clean (100)-oriented TiN surface, N atom (bonded to 3 F, and to Ti of the surface) of intact adsorbed NF3, areal coverage of 0.86 per square nanometer / PBEsol ΔSCF on r2SCAN+rVV10 geometries (remark: its lab check passed, but had no case like this; at best metastable, as a reacted form is lower) / N 1s core-electron binding energy (CEBE) from EF on a scale anchored to one measured line 404.91 eV / EB(N 1s) − EB(substrate N 1s) 7.48 eV
reaction of SiH2(SiH3)-SiH3 with H2O2/HF in water (Si-Si bond oxidation, silicon cluster model), 3 additional explicit water molecules, 1 M preassociated etchant, single-step oxidation / PBE0-D3(BJ)/SMD//B3LYP-D4 (remark: this method missed its lab check; the change with temperature is unreliable) / base-10 logarithm of the per-bond Eyring rate in s⁻¹ at 80 °C and a pre-associated etchant concentration of 1 mol L⁻¹ -5.4
gaseous hfac, name: the neutral radical of the hexafluoroacetylacetonato ligand / ωB97M-V without VV10//ωB97X-D3(BJ) (remark: not checked against measurements) / electronic contribution to the mean static polarizability 10.8 Å³
monoclinic (P21/c) HfO2 with Te on 12.5% of the cation sites, stress-free, one quasi-random Hf28Te4O64 cell / r²SCAN (remark: not checked against measurements) / energy referenced to the polar Pca21 structure -60.0 meV per formula unit
Cl/Pt(110) with 13.8 Cl atoms nm⁻² adsorbed on the originally clean surface, reaction Cl(g) → Cl(surface), 0.87 nm^2 surface supercell / RPBE//r2SCAN+rVV10 (remark: r2SCAN+rVV10 missed its lab check; a rebuilt layer, which a real surface needn't reach; its electronic state is in doubt; r2SCAN+rVV10's magnetism here may be an artefact) / coverage-averaged reaction energy, 0 → this coverage -2.11 eV
interstitial Ca in a-C:H (36 at.% H), q = +2, midgap Fermi level, mean over the most stable site in each supercell / HSE06 on r2SCAN geometries (remark: not checked against measurements; the glass is a bond-switching model; the glass settled further in some cells) / dissolution energy with respect to a free Ca atom 0.02 eV
Al2Ti (space group Cmmm), interstitial O, with the a axis shorter than b / GGA-PBEsol (remark: not checked against measurements) / defect formation energy relative to the lowest-energy O site at the Al-rich limit where a native defect becomes spontaneous 0.00 eV / defect formation energy relative to the lowest-energy O site at the Ti-rich limit where a native defect becomes spontaneous 0.00 eV / ΔEf relative to the most stable O site (midpoint chemical potentials) 0.00 eV
clean Mo(110) surface, N atom (in C8H24N4Ta; bonded to 2 C and Ta; one of 2 alike) of reacted Ta(NMe2)5 (split into C8H24N4Ta (on Mo) and C2H6N (on Mo)), areal coverage of 0.89 per square nanometer / RPBE ΔSCF on r2SCAN+rVV10 geometries (remark: its lab check passed, but had no case like this; other products may be lower; the hole is probably overscreened in this small cell; a charge-transfer final state, so the main line may lie higher) / N 1s core-electron binding energy (CEBE) from EF on a scale anchored to one measured line 398.06 eV
isolated H⁰–Sn⁰ atom pair, energies in the center-of-mass system, classical scattering by the repulsive branch of the lowest state identified / scalar-relativistic CCSD(T) (remark: not checked against measurements) / σm at 100 eV 1.14 Å² / σm at 300 eV 0.539 Å² / σm at 1000 eV 0.200 Å² / σm at 3000 eV 0.0640 Å²
gas-phase dissociative electron attachment e⁻ + AsH2(vinyl) → AsH(vinyl) + H⁻ / B2GP-PLYP-D3(BJ)//ωB97X-D3(BJ) (remark: not checked against measurements) / thermochemical onset at 0 K 2.38 eV
bixbyite diindium trioxide (space group Ia-3, no. 206), Cu dopant on an In site, In site with S6 symmetry, charge state +2 / r²SCAN / Cu displacement from the ideal lattice site 0.00 angstrom
bare MgO(100), N atom (bonded to 3 H, and to Mg of the surface) of intact adsorbed NH3, coverage 0.71 per nm² / HSE06 ΔSCF on r2SCAN+rVV10 geometries (remark: not checked against measurements) / EB(N 1s) − EB(N 1s of N bonded to 3 H in gas-phase NH3) -0.20 eV